| Crystal | Case | Functional | Mean bond length ⟨r⟩ of the stretching bonds [Å] |
|---|---|---|---|
| α-cristobalite SiO2(101) surface with 4.9 single silanol groups per nm² | band of the Si-O stretch of OH bonded to Si (mixed with the motion of the slab's own bonds; the lower in wavenumber of 2 such; one mode per cell) at the reacting site before the step Hf-O-H* + SiMe3(NMe2) → Hf-O-SiMe3* + HNMe2 (earlier: HfCl4 binds at O-H and loses Cl as HCl, then H2O replaces the grafted group's Cl with OH, releasing HCl (three times)), 1.6 nm² supercell | PBEsol | 1.640 |